Computed values

At the HSE06-D3(BJ)//r2SCAN+rVV10 level, the reaction O-Hf(OMe)3* → O-HfH(OMe)2* + H2C=O (β-hydride elimination; following O-H* + Hf(OMe)4 → O-Hf(OMe)3* + MeOH; the grafted Hf is bonded to one O and one OH of the surface) on α-cristobalite SiO$_{2}$(101) with single silanols (one OH per surface Si) at 4.9 per nm² (1.63 nm² surface cell) (remark: not checked against measurements; the saddle may be that of another motion) shows a forward activation energy of 2.58 eV, a ΔE‡_rev (adsorbed products) of 0.15 eV and an overall barrier height, largest energy difference between any state and a later, higher one, counting desorption of 3.07 eV.

At the rev-vdW-DF2//r2SCAN+rVV10 level, the reaction N-AlMe2* + NH3 + NH3 → N-AlMe(NH2)* + CH4 + NH3 (co-reactant's ligand exchange; following N-H* + AlMe3 → N-AlMe2* + CH4; the grafted Al is bonded to one N and two NH2 of the surface) on β-Si$_{3}$N$_{4}$(0001) bearing 6.0 NH$_{2}$ groups and 6.0 NH groups per nm² (1.50 nm² surface cell) (remark: r2SCAN+rVV10 missed its lab check on barriers) shows an activation energy with respect to the adsorbed reactant of 1.38 eV and an E$_{TS}$ − E(separated reactants) of 0.67 eV.

According to rev-vdW-DF2//r2SCAN+rVV10, the reaction Cl* + H* → HCl(g) (recombinative desorption) with one atom from each of two neighbouring top atoms that aren't dimerised (GeH-Cl and GeH-H) on otherwise H-covered Ge(001)-2×1 under −1.5% in-plane strain (2.48 nm² surface cell) (remark: r2SCAN+rVV10 missed its lab check on barriers; a lower path may exist) has a forward activation energy of 1.67 eV and a ΔE‡_rev (adsorbed products) of 1.34 eV.

According to optB88-vdW//r2SCAN+rVV10, the reaction InCp → C5H4In* + H* (by C-H scission, on the surface's metal atoms; InCp = (cyclopentadienyl)indium) on bare TiN(100) (1.16 nm² cell) (remark: r2SCAN+rVV10 missed its lab check on barriers; its electronic state is in doubt) has an energy barrier with respect to the adsorbed state of 1.65 eV and an energy of the transition state with respect to the separated reactants of 0.86 eV.

At the r2SCAN+rVV10 level, the reaction C6H5S* + H* → PhSH at a full inhibitor layer of benzenethiol (bound by PhSH + OH* → C6H5S* + H2O; 4.2 per nm²) on amorphous HfO$_{2}$ with 6.7×10¹⁴ OH/cm² (1.19 nm² supercell) (remark: this method missed its lab check on layers' densities and losses; one patch of a glass that a learned potential made) shows a barrier height of 0.54 eV, a reaction energy excluding product desorption of 0.23 eV, an overall reaction energy to the desorbed, non-interacting products of 1.46 eV and a ΔE$_{des}$ (gaseous product) of 1.23 eV.

At the HSE06-D3(BJ)//r2SCAN+rVV10 with a ωB97M-V cluster correction level, the etch step (*Si)2Si(OH)2 + H2O(g) → (*Si)Si(OH)3 + *SiH (H2O breaking the Si-Si back bond; once the site has reacted with 1 H2O) on H-covered Si$_{0.5}$Ge$_{0.5}$(100) surface (2×1, 1 H on each dimer atom) (initial d(Si–O) = 1.64 and 1.65 Å, d(Si–Si) = 2.36 and 2.36 Å at the reacting Si, 2.36 Å bond cleaved, 1.22 nm² supercell) (remark: r2SCAN+rVV10 missed its lab check on barriers; one random arrangement of the alloy) shows a reaction barrier measured from the adsorbed initial state of 1.32 eV, an energy of the transition state with respect to the infinitely separated reactants of 0.82 eV and a reverse barrier height of 1.81 eV.

At the optB88-vdW//r2SCAN+rVV10 level, the reaction Mo(C6H6)2 → C12H11Mo* + H* (by C-H scission) at a full inhibitor layer of (dimethylamino)trimethylsilane (bound by SiMe3(NMe2) → SiC5H14N* + ½ H2; 2.0 per nm²), less one molecule per cell, on clean W(110) (1.48 nm² supercell) (remark: not checked against measurements) shows an energy barrier with respect to the adsorbed state of 0.09 eV.

At the r2SCAN+rVV10 level, the reaction N-H* + AlCl3 → N-AlCl2* + HCl (first ligand exchange) on AlN(10-10), with one NH2 on each top Al and one H on each top N (0.93 nm² cell) (remark: this method missed its lab check on barriers) shows an activation energy with respect to the adsorbed reactant of 0.71 eV, an E$_{TS}$ − E(separated reactants) of -1.76 eV, a ΔE‡_rev (adsorbed products) of 0.48 eV and an overall barrier height, largest energy difference between any state and a later, higher one, counting desorption of 1.47 eV.